Computed values

At the HSE06, as a correction to r2SCAN level, the (001) surface plane of Ra3Ba4O2(O2)5 (I4/mmm) (atoms: as cut) (remark: from the mean of two faces 0.6 eV apart) shows an ionisation energy by HSE06 of 3.94 eV and an electron affinity by HSE06 of 1.21 eV.